Computed values

| Crystal | Case | Method | Remark | log10 k (k in s⁻¹) at 25 °C, starting from the adsorbed state | log10 k (k in s⁻¹) at 250 °C, starting from the adsorbed state | log10 k (k in s⁻¹) at 600 °C, starting from the adsorbed state |
|---|---|---|---|---|---|---|
| β-Si3N4(0001) with 6.0 × 10^14 cm⁻² NH2 and 6.0 × 10^14 cm⁻² NH | etch step (*N)2(*NH)SiF + HF(g) + H2O(g) → (*N)2SiF2···*NH2 + H2O(g) (HF adding across the Si-N back bond (to *NH), with H2O as the proton's relay), 1.50 nm² surface cell | transition-state theory on r2SCAN+rVV10 | this method missed its lab check on barriers; a lower path may exist | -11.1 | -1.0 | 4.3 |